monoclinic CdZn2Te3 in Cc / HSE06 + SOC / undoped carriers of each sign (900 K) 3.6e+14 per cm³
monoclinic AuSiAs in C2 / r2SCAN + SOC (remark: The undoped crystal's own electrons and holes change the coefficient by 10 μV/K or more up to 10¹⁸ per cm³ at 600 K and up to 10¹⁹ at 900 K, and the second set's often at heavier doping and lower temperature too. Those values hang on the gap, and on giving electrons and holes the same relaxation time. r2SCAN usually makes a gap too narrow. HSE06 gives these bands a gap of 0.78 eV) / undoped carriers of each sign (300 K) 1.6e+14 per cm³ / undoped carriers of each sign (600 K) 2.1e+17 per cm³ / undoped carriers of each sign (900 K) 3.4e+18 per cm³
CsCl-type IrAl / HSE06 + SOC / undoped carriers of each sign (300 K) 1.7e+21 per cm³ / undoped carriers of each sign (600 K) 1.7e+21 per cm³ / undoped carriers of each sign (900 K) 1.8e+21 per cm³
double half-Heusler Ti2Ni2InSb / r2SCAN + SOC (remark: The undoped crystal's own electrons and holes change the coefficient by 10 μV/K or more up to 10¹⁹ per cm³ at 600 K and up to 10²⁰ at 900 K, and the second set's often at heavier doping and lower temperature too. Those values, of which some even have their sign reversed, hang on the gap, and on giving electrons and holes the same relaxation time. HSE06 gives these bands a gap of 0.60 eV) / undoped carriers of each sign (300 K) 4.9e+15 per cm³ / undoped carriers of each sign (600 K) 2.6e+18 per cm³ / undoped carriers of each sign (900 K) 2.8e+19 per cm³
monoclinic Sr3Al2As4 in C2/c / HSE06 + SOC / undoped carriers of each sign (900 K) 1.4e+15 per cm³
monoclinic Ba2CaSnTe4 in P2/m / r2SCAN + SOC / undoped carriers of each sign (900 K) 5.2e+15 per cm³
rhombohedral SiAs2Te4 in R-3m / HSE06 + SOC / undoped carriers of each sign (300 K) 3.6e+18 per cm³ / undoped carriers of each sign (600 K) 2.3e+19 per cm³ / undoped carriers of each sign (900 K) 6.8e+19 per cm³
monoclinic RhSnS in P21/c / HSE06 + SOC / undoped carriers of each sign (300 K) 2.1e+15 per cm³ / undoped carriers of each sign (600 K) 1.1e+18 per cm³ / undoped carriers of each sign (900 K) 1.1e+19 per cm³
tetragonal SrCa2SbN in P4/mmm / r2SCAN + SOC (remark: The undoped crystal's own electrons and holes change the coefficient by 10 μV/K or more up to 10¹⁸ per cm³ at 600 K and up to 10¹⁹ at 900 K, and the second set's often at heavier doping and lower temperature too. Those values hang on the gap, and on giving electrons and holes the same relaxation time. r2SCAN usually makes a gap too narrow. HSE06 gives these bands a gap of 0.87 eV) / undoped carriers of each sign (300 K) 2.5e+14 per cm³ / undoped carriers of each sign (600 K) 1.3e+17 per cm³ / undoped carriers of each sign (900 K) 1.5e+18 per cm³
cubic copper tantalum telluride in P-43m / r2SCAN + SOC (remark: The undoped crystal's own electrons and holes change the coefficient by 10 μV/K or more up to 10¹⁸ per cm³ at 900 K, and the second set's often at heavier doping and lower temperature too. Those values hang on the gap, and on giving electrons and holes the same relaxation time. r2SCAN usually makes a gap too narrow. HSE06 gives these bands a gap of 1.58 eV) / undoped carriers of each sign (600 K) 1.6e+15 per cm³ / undoped carriers of each sign (900 K) 1.5e+17 per cm³
tetragonal Zn2GeSiP4 in I-4 / r2SCAN + SOC / undoped carriers of each sign (900 K) 1.5e+16 per cm³